First-principles data

At the hybrid DFT (HSE06) level, the V(Sb)^{×} defect in ordered LaAs0.8Sb0.2 (space group Immm) (50-atom cell, from the pure elements) (remark: doubtful: it includes the strain energy of another functional's geometry) shows a formation energy of 2.68 eV.
At the r2SCAN+D3(BJ) level, a sheet of RhTeBr (space group C2/m) (2 layers) shows an ionization energy of 5.44 eV.